First-principles data

| formula | space group | functional | 4d-projected local density of states at the Fermi level per eV per niobium atom | 3d-projected local density of states at the Fermi level per eV per copper atom | 3d-projected local density of states at the Fermi level per eV per zinc atom |
|---|---|---|---|---|---|
| NbCuZn11 | C2/m | r2SCAN meta-GGA | 1.37 | 0.050 | 0.006 |